First-principles data

Crystal  Space group  System  Functional  Remark  E_f [eV]
TiLu2MgO6  P2_1/c  neutral lithium at an interstitial site (Li_i), 40-atom supercell, referenced to the pure elements  r2SCAN  -  1.25
Cu7Zn2  P-62m  neutral Cu vacancy (12-fold site), 27-atom cell, Zn-rich  PBEsol+D3(BJ)  doubtful: it includes the strain energy of another functional's geometry  1.36
Pd6AgYO8  Pm-3  neutral vacancy on the palladium sublattice (VPd), 32-atom supercell, referenced to the pure elements  optB88-vdW  doubtful: it includes the strain energy of another functional's geometry  1.32
NbCa6O8  Fm-3m  neutral oxygen self-interstitial (O_i), 30-atom supercell, referenced to the pure elements  TM  doubtful: it includes the strain energy of another functional's geometry  -2.60